According to r²SCAN, from the optical spectrum, La₂YBi₃Te₂ (space group I4/mmm, tetragonal) (wavelength: 633, thickness: 10) has a plasma energy of the free electrons of 4.47 eV. At the r²SCAN, from the optical spectrum level, Sc4Se4S (space group C2/m) shows a plasma energy of the free electrons of 3.22 eV.